Relaxed structures from a DFT study of Sc on Hf's site next to Ta on Hf's site in HfO2 (Pca21)

They can include metastable forms and reference structures, such as a clean host or a free molecule. Learned potentials proposed many of the starting structures, and made any amorphous part.

A periodic cell (Hf46O96ScTa, charge +1, net moment 1 μB), relaxed in HSE06:
144
Lattice="-5.245 -10.0681 5.0615 -5.245 5.0341 -10.1229 5.245 -5.0341 -10.1229" pbc="T T T"
Hf -0.174 -1.168 -17.704
O -1.43 -4.86 -16.445
O -1.401 0.199 -16.428
O -0.713 -2.176 -15.901
Sc -5.028 -9.033 -15.153
Hf -2.468 -6.235 -15.177
Hf 0.161 -3.863 -15.174
Hf -2.446 -1.176 -15.17
O -3.876 -5.266 -13.887
O -1.233 -4.847 -13.916
O -3.834 -0.19 -13.915
O -1.21 0.178 -13.911
O -1.927 -7.214 -13.37
O -4.536 -2.869 -13.378
O 0.714 -2.865 -13.365
O -1.916 -2.181 -13.364
O -4.573 -7.787 -13.271
Hf -0.176 -6.204 -12.65
Hf -2.798 -3.865 -12.653
Hf 2.463 -3.878 -12.663
Hf -2.782 -8.892 -12.623
Ta -5.425 -6.223 -12.646
Hf -0.17 -1.18 -12.645
Hf -2.79 1.175 -12.643
O -4.037 -10.253 -11.365
O -1.415 -9.875 -11.386
O -4.099 -5.264 -11.422
O 1.206 -5.19 -11.389
O -1.436 -4.859 -11.384
O 3.838 -4.861 -11.402
O -4.03 -0.205 -11.385
O -1.411 0.178 -11.382
O -5.917 -7.175 -10.909
O -5.963 -2.185 -10.855
O -3.312 -7.914 -10.804
O -0.702 -7.199 -10.842
O -3.326 -2.892 -10.839
O 2.015 -2.844 -10.83
O -0.683 -2.181 -10.838
O -3.315 2.151 -10.829
Hf -2.465 -11.243 -10.113
Hf -5.074 -8.892 -10.106
Hf 0.182 -8.872 -10.126
Hf -2.449 -6.223 -10.104
Hf 2.808 -6.193 -10.115
Hf -5.087 -3.857 -10.113
Hf 0.172 -3.865 -10.106
Hf -2.453 -1.184 -10.116
Hf -5.067 1.173 -10.116
O -1.217 -9.86 -8.863
O -3.836 -5.217 -8.874
O 1.407 -5.219 -8.855
O -6.469 -4.849 -8.868
O -1.201 -4.842 -8.86
O -3.833 -0.194 -8.854
O -6.46 0.185 -8.855
O -1.211 0.179 -8.855
O -3.837 -10.25 -8.839
O 4.017 -4.845 -8.832
O -1.904 -12.23 -8.283
O -4.537 -7.887 -8.308
O 0.707 -7.899 -8.305
O -7.146 -7.223 -8.348
O -1.914 -7.198 -8.303
O 3.327 -7.21 -8.304
O -4.543 -2.863 -8.317
O 0.751 -2.831 -8.338
O -7.167 -2.176 -8.312
O -1.906 -2.183 -8.314
O -4.539 2.179 -8.312
Hf -0.154 -11.203 -7.662
Hf -2.798 -8.882 -7.576
Hf 2.46 -8.885 -7.582
Hf -5.424 -6.197 -7.592
Hf -0.162 -6.205 -7.587
Hf -8.065 -3.852 -7.562
Hf -2.796 -3.86 -7.589
Hf 2.468 -3.87 -7.586
Hf -5.424 -1.179 -7.582
Hf -0.178 -1.177 -7.578
Hf -2.801 1.177 -7.586
O -4.044 -10.252 -6.303
O 1.171 -10.279 -6.31
O -1.422 -9.91 -6.304
O -9.232 -5.284 -6.33
O -4.027 -5.226 -6.332
O 1.228 -5.22 -6.327
O -6.647 -4.834 -6.324
O -1.402 -4.844 -6.33
O -4.046 -0.184 -6.323
O -1.417 0.186 -6.326
O -0.735 -12.305 -5.795
O -3.332 -7.899 -5.772
O 1.918 -7.914 -5.766
O -5.963 -7.199 -5.793
O -0.708 -7.212 -5.792
O -3.338 -2.86 -5.79
O 1.928 -2.861 -5.779
O -8.636 -2.849 -5.775
O -5.971 -2.181 -5.775
O -0.706 -2.176 -5.786
O -3.331 2.171 -5.768
Hf -5.098 -8.872 -5.051
Hf 0.173 -8.879 -5.056
Hf -7.706 -6.202 -5.053
Hf -2.453 -6.201 -5.064
Hf -5.076 -3.864 -5.055
Hf 0.177 -3.857 -5.05
Hf -2.459 -1.18 -5.058
Hf -2.517 -11.186 -5.02
O -3.827 -10.219 -3.775
O -1.149 -9.953 -3.772
O -9.076 -5.195 -3.759
O -3.832 -5.222 -3.795
O -1.211 -4.855 -3.798
O -6.46 -4.847 -3.791
O -3.848 -0.199 -3.796
O -1.224 0.193 -3.8
O -1.901 -7.232 -3.275
O -1.912 -2.176 -3.259
O -1.884 -12.186 -3.181
O -4.548 -7.885 -3.241
O -7.161 -7.209 -3.242
O -4.545 -2.862 -3.245
O 0.712 -2.863 -3.245
Hf -2.809 -8.858 -2.495
Hf -5.421 -6.2 -2.519
Hf -0.166 -6.206 -2.53
Hf -2.792 -3.853 -2.525
Hf -0.168 -1.17 -2.517
O -4.041 -10.252 -1.257
O -1.407 -9.902 -1.291
O -4.03 -5.215 -1.259
O -1.405 -4.851 -1.267
O -3.334 -7.89 -0.723
O -5.955 -7.191 -0.7
O -3.326 -2.847 -0.721
O -0.702 -2.174 -0.711
Hf -2.471 -11.233 0.005
Hf -5.09 -8.892 0.007
Hf -2.444 -6.203 0.009
O -3.845 -10.244 1.265
O -3.838 -5.217 1.269
O -4.544 -7.879 1.796

A periodic cell (Hf46O96ScTa), relaxed in HSE06:
144
Lattice="-5.245 -10.0681 5.0615 -5.245 5.0341 -10.1229 5.245 -5.0341 -10.1229" pbc="T T T"
Hf -0.173 -1.146 -17.73
O -1.413 -4.852 -16.446
O -1.398 0.204 -16.437
O -0.707 -2.168 -15.907
Hf -2.464 -6.228 -15.184
Hf 0.163 -3.856 -15.177
Hf -2.441 -1.172 -15.176
O -3.872 -5.262 -13.888
O -1.23 -4.844 -13.912
O -3.833 -0.188 -13.914
O -1.208 0.181 -13.914
O -1.929 -7.214 -13.372
O -4.535 -2.868 -13.372
O 0.699 -2.865 -13.37
O -1.921 -2.177 -13.368
O -4.566 -7.781 -13.258
Ta -5.422 -6.215 -12.651
Hf -2.797 -3.862 -12.653
Hf -2.786 -8.898 -12.63
Hf -0.181 -6.212 -12.647
Hf 2.453 -3.871 -12.643
Hf -0.169 -1.179 -12.646
Hf -2.793 1.177 -12.644
O -4.038 -10.252 -11.376
O -1.413 -9.879 -11.381
O -4.101 -5.262 -11.423
O 1.186 -5.214 -11.385
O -1.444 -4.865 -11.38
O 3.805 -4.886 -11.411
O -4.03 -0.201 -11.384
O -1.409 0.181 -11.386
O -5.914 -7.172 -10.908
O -5.958 -2.184 -10.85
O -3.311 -7.918 -10.801
O -0.704 -7.213 -10.835
O -3.331 -2.892 -10.838
O 1.915 -2.869 -10.827
O -0.713 -2.181 -10.845
O -3.322 2.164 -10.837
Hf -2.453 -11.248 -10.108
Hf -5.071 -8.893 -10.113
Hf 0.176 -8.899 -10.102
Hf -2.446 -6.231 -10.098
Hf 2.798 -6.198 -10.115
Hf -5.088 -3.858 -10.111
Hf 0.162 -3.861 -10.114
Hf -2.455 -1.182 -10.119
Hf -5.07 1.176 -10.115
O -3.841 -10.252 -8.854
O -3.835 -5.219 -8.872
O 1.396 -5.225 -8.854
O -6.462 -4.855 -8.862
O -3.831 -0.188 -8.852
O -6.452 0.186 -8.854
O -1.208 0.182 -8.862
O -1.212 -9.887 -8.836
O -1.212 -4.847 -8.85
O 4.004 -4.824 -8.847
O -1.928 -12.243 -8.306
O -4.537 -7.889 -8.312
O 0.708 -7.895 -8.3
O -7.146 -7.224 -8.346
O -1.91 -7.204 -8.299
O 3.331 -7.201 -8.305
O -4.538 -2.862 -8.316
O 0.735 -2.847 -8.32
O -7.157 -2.179 -8.311
O -1.907 -2.179 -8.317
O -4.536 2.189 -8.319
Hf -0.178 -11.266 -7.551
Hf -2.794 -8.896 -7.583
Hf 2.459 -8.89 -7.583
Hf -5.422 -6.208 -7.582
Hf -0.162 -6.204 -7.583
Hf -8.062 -3.856 -7.56
Hf -2.792 -3.86 -7.59
Hf 2.46 -3.874 -7.592
Hf -5.417 -1.175 -7.582
Hf -0.167 -1.173 -7.591
Hf -2.797 1.183 -7.586
O -4.029 -10.261 -6.323
O 1.21 -10.242 -6.313
O -1.419 -9.854 -6.292
O -9.255 -5.251 -6.334
O -4.027 -5.221 -6.332
O 1.229 -5.214 -6.326
O -6.647 -4.839 -6.323
O -1.403 -4.84 -6.324
O -4.036 -0.182 -6.323
O -1.411 0.187 -6.331
O -0.731 -12.23 -5.782
O -3.336 -7.887 -5.784
O 1.919 -7.898 -5.764
O -5.966 -7.204 -5.786
O -0.698 -7.197 -5.777
O -3.33 -2.86 -5.787
O 1.933 -2.862 -5.773
O -8.583 -2.845 -5.791
O -5.95 -2.17 -5.772
O -0.7 -2.172 -5.788
O -3.331 2.171 -5.774
Sc 0.158 -13.93 -5.068
Hf -2.439 -11.262 -5.061
Hf -5.077 -8.887 -5.06
Hf 0.175 -8.882 -5.058
Hf -7.726 -6.184 -5.053
Hf -2.45 -6.203 -5.061
Hf -5.074 -3.86 -5.055
Hf -2.452 -1.175 -5.056
Hf 0.176 -3.851 -5.047
O -3.813 -10.239 -3.795
O -1.147 -9.94 -3.756
O -9.087 -5.172 -3.772
O -3.832 -5.222 -3.793
O -1.21 -4.855 -3.793
O -6.46 -4.844 -3.791
O -3.843 -0.194 -3.792
O -1.217 0.189 -3.802
O -1.904 -7.233 -3.273
O -1.914 -2.183 -3.263
O -1.883 -12.191 -3.177
O -4.545 -7.892 -3.249
O -7.168 -7.199 -3.244
O -4.545 -2.863 -3.246
O 0.709 -2.86 -3.243
Hf -2.806 -8.883 -2.518
Hf -5.422 -6.206 -2.525
Hf -0.17 -6.21 -2.527
Hf -2.794 -3.853 -2.518
Hf -0.171 -1.162 -2.507
O -4.036 -10.255 -1.265
O -1.408 -9.901 -1.285
O -4.036 -5.224 -1.257
O -1.411 -4.857 -1.264
O -3.329 -7.898 -0.727
O -5.955 -7.205 -0.719
O -3.33 -2.86 -0.715
O -0.709 -2.184 -0.715
Hf -2.466 -11.235 0.005
Hf -5.083 -8.894 0.005
Hf -2.456 -6.208 0.016
O -3.84 -10.251 1.258
O -3.825 -5.216 1.276
O -4.544 -7.889 1.799

A periodic cell (Hf46O96ScTa, charge -1, net moment 1 μB), relaxed in HSE06:
144
Lattice="-5.245 -10.0681 5.0615 -5.245 5.0341 -10.1229 5.245 -5.0341 -10.1229" pbc="T T T"
Hf -0.175 -1.171 -17.707
O -1.406 -4.848 -16.45
O -1.396 0.199 -16.449
O -0.711 -2.167 -15.903
Hf -2.451 -6.208 -15.18
Hf 0.168 -3.851 -15.182
Hf -2.477 -1.154 -15.189
O -3.835 -5.228 -13.916
O -1.212 -4.847 -13.922
O -3.842 -0.205 -13.902
O -1.222 0.191 -13.919
O -4.538 -7.899 -13.369
O -1.914 -7.208 -13.376
O -4.547 -2.87 -13.368
O 0.705 -2.857 -13.381
O -1.921 -2.173 -13.376
Hf -0.167 -6.207 -12.651
Hf -2.796 -3.854 -12.65
Hf -0.18 -1.172 -12.656
Hf -2.816 1.174 -12.655
Hf -2.792 -8.893 -12.649
Hf -5.419 -6.211 -12.644
Hf 2.451 -3.861 -12.65
O -4.026 -10.258 -11.386
O -1.406 -9.874 -11.387
O -4.034 -5.223 -11.385
O 1.21 -5.219 -11.388
O -1.413 -4.851 -11.393
O 3.83 -4.843 -11.381
O -4.037 -0.191 -11.38
O -1.412 0.194 -11.376
O 1.915 -2.858 -10.853
O -0.715 -2.178 -10.872
O -3.327 -7.899 -10.844
O -5.941 -7.201 -10.833
O -0.703 -7.209 -10.849
O -3.332 -2.867 -10.845
O -5.951 -2.169 -10.837
O -3.323 2.164 -10.817
Hf -2.447 -11.239 -10.116
Hf -5.076 -8.895 -10.119
Hf 0.179 -8.888 -10.115
Hf -2.449 -6.212 -10.117
Hf 2.787 -6.2 -10.11
Hf -5.08 -3.86 -10.118
Hf 0.163 -3.846 -10.113
Hf -2.451 -1.182 -10.123
Hf -5.074 1.176 -10.117
O -3.836 -10.253 -8.855
O -1.209 -9.882 -8.854
O -3.835 -5.227 -8.855
O 1.403 -5.201 -8.859
O -1.211 -4.862 -8.868
O 4.033 -4.851 -8.854
O -3.829 -0.189 -8.854
O -6.455 0.186 -8.855
O -6.457 -4.843 -8.849
O -1.199 0.141 -8.831
O -1.895 -2.212 -8.355
O -1.918 -12.241 -8.311
O -4.542 -7.898 -8.309
O 0.709 -7.891 -8.31
O -7.161 -7.204 -8.299
O -1.916 -7.218 -8.318
O 3.324 -7.205 -8.305
O -4.536 -2.86 -8.314
O 0.697 -2.826 -8.339
O -7.162 -2.171 -8.307
O -4.542 2.169 -8.3
Hf -0.174 -11.245 -7.583
Hf -2.795 -8.889 -7.579
Hf 2.449 -8.89 -7.582
Hf -5.42 -6.213 -7.584
Hf -0.166 -6.191 -7.567
Hf -8.039 -3.862 -7.586
Hf -2.782 -3.876 -7.586
Hf 2.421 -3.843 -7.559
Hf -5.411 -1.178 -7.59
Hf -2.792 1.173 -7.584
Ta -0.222 -1.201 -7.531
O -1.435 -4.883 -6.351
O -4.04 -10.259 -6.322
O 1.212 -10.26 -6.324
O -1.417 -9.889 -6.321
O 1.239 -5.251 -6.333
O -9.277 -5.223 -6.32
O -4.045 -5.218 -6.323
O -6.658 -4.846 -6.321
O -4.025 -0.187 -6.327
O -1.395 0.249 -6.3
O -0.707 -12.243 -5.776
O -3.334 -7.899 -5.776
O 1.921 -7.91 -5.768
O -5.948 -7.205 -5.769
O -0.708 -7.222 -5.778
O -8.571 -2.864 -5.773
O -3.32 -2.859 -5.784
O 1.929 -2.862 -5.779
O -5.947 -2.171 -5.782
O -0.704 -2.121 -5.844
O -3.328 2.177 -5.78
Hf 0.164 -13.93 -5.052
Hf 0.167 -8.897 -5.05
Hf -7.694 -6.213 -5.055
Hf -2.443 -6.2 -5.054
Hf -5.073 -3.859 -5.057
Hf -2.442 -1.166 -5.064
Hf -2.466 -11.248 -5.043
Hf -5.074 -8.905 -5.042
Sc 0.185 -3.858 -5.026
O -3.846 -10.256 -3.787
O -1.217 -9.887 -3.792
O -9.079 -5.225 -3.791
O -3.847 -5.225 -3.795
O -1.239 -4.855 -3.792
O -6.46 -4.846 -3.792
O -3.836 -0.184 -3.799
O -1.212 0.188 -3.788
O -4.534 -2.861 -3.253
O -1.914 -2.17 -3.264
O -1.911 -12.244 -3.246
O -4.545 -7.895 -3.242
O -7.157 -7.213 -3.246
O -1.919 -7.221 -3.246
O 0.715 -2.853 -3.203
Hf -2.806 -8.907 -2.523
Hf -5.411 -6.205 -2.522
Hf -0.176 -6.193 -2.546
Hf -2.779 -3.865 -2.541
Hf -0.168 -1.184 -2.523
O -4.036 -10.273 -1.251
O -1.414 -9.884 -1.261
O -4.023 -5.218 -1.265
O -1.406 -4.841 -1.26
O -3.329 -7.898 -0.715
O -5.939 -7.185 -0.705
O -3.323 -2.857 -0.72
O -0.707 -2.166 -0.706
Hf -2.465 -11.259 0.004
Hf -5.073 -8.896 0.002
Hf -2.447 -6.21 0.003
O -3.835 -10.251 1.271
O -3.832 -5.22 1.268
O -4.539 -7.895 1.821

A periodic cell (Hf46O96ScTa, charge +1, net moment 1 μB), relaxed in DD-r2SCAN (21.2% exact exchange):
144
Lattice="-5.2256 -10.0338 5.043 -5.2256 5.0169 -10.086 5.2256 -5.0169 -10.086" pbc="T T T"
Hf -0.172 -1.163 -17.641
O -1.416 -4.838 -16.388
O -1.388 0.203 -16.371
O -0.704 -2.163 -15.833
Sc -5.006 -9.005 -15.098
Hf -2.458 -6.214 -15.124
Hf 0.16 -3.853 -15.121
Hf -2.439 -1.171 -15.118
O -1.237 -4.825 -13.868
O -3.827 -0.196 -13.867
O -1.213 0.183 -13.863
O -3.872 -5.257 -13.839
O -1.924 -7.182 -13.31
O -4.526 -2.868 -13.32
O 0.704 -2.863 -13.306
O -1.916 -2.166 -13.305
O -4.561 -7.771 -13.216
Hf -2.77 -8.864 -12.58
Ta -5.403 -6.199 -12.602
Hf -0.174 -6.181 -12.606
Hf -2.786 -3.854 -12.609
Hf 2.454 -3.865 -12.618
Hf -0.169 -1.174 -12.601
Hf -2.779 1.169 -12.599
O -4.073 -5.252 -11.382
O 3.835 -4.832 -11.362
O -4.015 -10.223 -11.326
O -1.401 -9.836 -11.347
O 1.211 -5.181 -11.35
O -1.42 -4.835 -11.345
O -4.007 -0.209 -11.346
O -1.398 0.184 -11.343
O -5.89 -7.145 -10.86
O -3.294 -7.893 -10.756
O -0.692 -7.166 -10.791
O -3.307 -2.89 -10.791
O 2.006 -2.844 -10.779
O -5.933 -2.17 -10.806
O -0.677 -2.165 -10.789
O -3.294 2.136 -10.778
Hf -2.456 -11.202 -10.077
Hf -5.055 -8.863 -10.071
Hf 0.181 -8.843 -10.093
Hf -2.441 -6.198 -10.07
Hf 2.799 -6.168 -10.081
Hf 0.173 -3.852 -10.074
Hf -5.067 -3.845 -10.078
Hf -2.445 -1.178 -10.082
Hf -5.049 1.168 -10.082
O -3.83 -10.221 -8.809
O -1.219 -9.819 -8.834
O -3.829 -5.205 -8.843
O 1.395 -5.207 -8.826
O -6.452 -4.826 -8.838
O -1.204 -4.818 -8.83
O 3.996 -4.824 -8.801
O -3.827 -0.199 -8.824
O -6.442 0.191 -8.826
O -1.215 0.184 -8.825
O -4.526 -7.868 -8.267
O 0.698 -7.88 -8.264
O -7.124 -7.191 -8.308
O -1.914 -7.165 -8.263
O 3.309 -7.179 -8.264
O -4.531 -2.861 -8.276
O 0.742 -2.829 -8.297
O -7.145 -2.161 -8.272
O -1.906 -2.167 -8.273
O -4.528 2.164 -8.271
O -1.903 -12.18 -8.24
Hf -0.152 -11.161 -7.64
Hf -2.787 -8.853 -7.551
Hf 2.453 -8.857 -7.556
Hf -5.402 -6.173 -7.566
Hf -0.161 -6.181 -7.563
Hf 2.46 -3.859 -7.561
Hf -2.783 -3.849 -7.563
Hf -5.401 -1.173 -7.556
Hf -0.176 -1.171 -7.552
Hf -2.789 1.17 -7.561
Hf -8.032 -3.841 -7.536
O 1.173 -10.254 -6.289
O -4.023 -10.222 -6.284
O -1.41 -9.875 -6.284
O -9.187 -5.273 -6.311
O -4.003 -5.215 -6.312
O 1.232 -5.209 -6.307
O -6.612 -4.812 -6.304
O -1.388 -4.822 -6.309
O -4.021 -0.189 -6.302
O -1.402 0.193 -6.305
O -0.721 -12.253 -5.764
O -5.932 -7.167 -5.762
O -0.699 -7.182 -5.762
O -3.316 -2.859 -5.757
O -0.696 -2.161 -5.755
O -3.312 -7.881 -5.74
O 1.917 -7.897 -5.734
O -8.59 -2.851 -5.743
O 1.928 -2.859 -5.748
O -5.939 -2.165 -5.743
O -3.312 2.156 -5.737
Hf -2.514 -11.149 -5.005
Hf 0.17 -8.852 -5.041
Hf -5.08 -8.844 -5.034
Hf -7.675 -6.18 -5.036
Hf -2.443 -6.179 -5.048
Hf -5.056 -3.853 -5.039
Hf 0.176 -3.846 -5.034
Hf -2.449 -1.173 -5.042
O -3.822 -10.191 -3.764
O -1.155 -9.914 -3.761
O -3.824 -5.21 -3.783
O -6.442 -4.825 -3.78
O -1.213 -4.832 -3.787
O -3.841 -0.204 -3.785
O -1.226 0.198 -3.789
O -9.047 -5.187 -3.747
O -1.899 -7.2 -3.253
O -1.881 -12.14 -3.162
O -4.536 -7.866 -3.219
O -7.138 -7.177 -3.219
O -4.533 -2.86 -3.222
O 0.704 -2.86 -3.223
O -1.911 -2.16 -3.237
Hf -2.795 -8.832 -2.49
Hf -5.399 -6.176 -2.511
Hf -0.164 -6.183 -2.523
Hf -2.779 -3.842 -2.518
Hf -0.166 -1.163 -2.51
O -4.016 -10.223 -1.256
O -1.391 -9.864 -1.289
O -4.006 -5.202 -1.257
O -1.391 -4.828 -1.265
O -3.313 -7.872 -0.712
O -5.925 -7.158 -0.685
O -3.306 -2.844 -0.708
O -0.692 -2.157 -0.699
Hf -2.461 -11.194 0.003
Hf -5.069 -8.863 0.004
Hf -2.435 -6.181 0.006
O -3.837 -10.215 1.257
O -3.829 -5.203 1.26
O -4.532 -7.859 1.8

A periodic cell (Hf46O96ScTa), relaxed in DD-r2SCAN (21.2% exact exchange):
144
Lattice="-5.2256 -10.0338 5.043 -5.2256 5.0169 -10.086 5.2256 -5.0169 -10.086" pbc="T T T"
Hf -0.172 -1.14 -17.667
O -1.4 -4.829 -16.389
O -1.387 0.209 -16.381
O -0.698 -2.152 -15.839
Hf -2.456 -6.205 -15.131
Hf 0.162 -3.845 -15.124
Hf -2.434 -1.166 -15.123
O -1.235 -4.821 -13.865
O -3.827 -0.193 -13.866
O -1.212 0.187 -13.866
O -3.868 -5.251 -13.839
O -1.928 -7.181 -13.312
O -4.526 -2.866 -13.312
O 0.69 -2.862 -13.31
O -1.921 -2.162 -13.308
O -4.555 -7.763 -13.2
Hf -2.776 -8.869 -12.588
Ta -5.402 -6.191 -12.607
Hf -0.179 -6.188 -12.603
Hf 2.445 -3.859 -12.599
Hf -2.786 -3.85 -12.608
Hf -0.168 -1.172 -12.602
Hf -2.782 1.172 -12.6
O -4.076 -5.25 -11.382
O 3.799 -4.862 -11.371
O -4.015 -10.222 -11.337
O -1.401 -9.839 -11.343
O 1.19 -5.202 -11.346
O -1.43 -4.841 -11.342
O -4.008 -0.206 -11.345
O -1.396 0.187 -11.347
O -5.888 -7.14 -10.858
O -3.293 -7.897 -10.752
O -0.696 -7.18 -10.785
O -3.312 -2.889 -10.788
O 1.914 -2.866 -10.777
O -5.93 -2.168 -10.8
O -0.705 -2.165 -10.795
O -3.303 2.149 -10.787
Hf -2.445 -11.207 -10.073
Hf -5.054 -8.864 -10.079
Hf 0.174 -8.87 -10.068
Hf -2.439 -6.206 -10.065
Hf 2.787 -6.173 -10.08
Hf 0.161 -3.85 -10.08
Hf -5.07 -3.846 -10.076
Hf -2.446 -1.175 -10.084
Hf -5.053 1.17 -10.081
O -3.835 -10.222 -8.824
O -1.216 -9.846 -8.808
O -3.83 -5.207 -8.841
O 1.383 -5.213 -8.825
O -6.447 -4.831 -8.832
O -1.216 -4.823 -8.82
O 3.982 -4.802 -8.817
O -3.825 -0.193 -8.822
O -6.437 0.192 -8.824
O -1.212 0.188 -8.832
O -1.927 -12.192 -8.266
O -4.528 -7.869 -8.272
O 0.698 -7.875 -8.259
O -7.126 -7.191 -8.305
O -1.911 -7.171 -8.259
O 3.311 -7.169 -8.264
O -4.528 -2.859 -8.275
O 0.726 -2.844 -8.28
O -7.137 -2.163 -8.271
O -1.907 -2.164 -8.276
O -4.526 2.174 -8.279
Hf -2.783 -8.866 -7.558
Hf 2.45 -8.861 -7.557
Hf -5.401 -6.183 -7.556
Hf -0.162 -6.18 -7.558
Hf 2.451 -3.862 -7.566
Hf -2.782 -3.848 -7.564
Hf -5.396 -1.168 -7.556
Hf -0.166 -1.166 -7.566
Hf -2.786 1.177 -7.561
Hf -0.176 -11.224 -7.527
Hf -8.031 -3.845 -7.536
O -4.007 -10.231 -6.303
O 1.213 -10.212 -6.292
O -1.406 -9.813 -6.273
O -9.212 -5.24 -6.315
O -4.005 -5.208 -6.311
O 1.231 -5.202 -6.306
O -6.615 -4.816 -6.302
O -1.391 -4.817 -6.303
O -4.013 -0.187 -6.303
O -1.397 0.193 -6.311
O -0.722 -12.178 -5.752
O -3.318 -7.867 -5.753
O -5.937 -7.171 -5.755
O -3.312 -2.857 -5.756
O -8.544 -2.843 -5.761
O -0.691 -2.156 -5.757
O 1.918 -7.878 -5.732
O -0.69 -7.164 -5.746
O 1.931 -2.86 -5.742
O -5.921 -2.154 -5.74
O -3.312 2.157 -5.743
Sc 0.156 -13.884 -5.051
Hf -2.432 -11.22 -5.046
Hf -5.06 -8.858 -5.044
Hf 0.173 -8.853 -5.042
Hf -7.698 -6.161 -5.036
Hf -2.442 -6.18 -5.045
Hf -5.056 -3.848 -5.039
Hf 0.173 -3.84 -5.031
Hf -2.444 -1.168 -5.04
O -3.807 -10.21 -3.784
O -9.06 -5.161 -3.761
O -3.826 -5.209 -3.782
O -6.444 -4.821 -3.78
O -1.214 -4.831 -3.782
O -3.836 -0.199 -3.781
O -1.221 0.195 -3.791
O -1.153 -9.9 -3.746
O -1.903 -7.2 -3.251
O -1.881 -12.143 -3.156
O -4.534 -7.873 -3.227
O -7.148 -7.167 -3.222
O -4.535 -2.86 -3.224
O 0.7 -2.858 -3.221
O -1.913 -2.167 -3.241
Hf -2.795 -8.855 -2.512
Hf -5.401 -6.182 -2.518
Hf -0.17 -6.186 -2.52
Hf -2.783 -3.841 -2.511
Hf -0.17 -1.155 -2.501
O -4.012 -10.226 -1.263
O -1.393 -9.862 -1.284
O -4.014 -5.212 -1.255
O -1.399 -4.835 -1.261
O -3.309 -7.879 -0.715
O -5.927 -7.172 -0.707
O -3.312 -2.857 -0.703
O -0.701 -2.169 -0.702
Hf -2.458 -11.195 0.003
Hf -5.065 -8.864 0.002
Hf -2.448 -6.185 0.014
O -3.834 -10.222 1.251
O -3.82 -5.204 1.27
O -4.533 -7.869 1.801
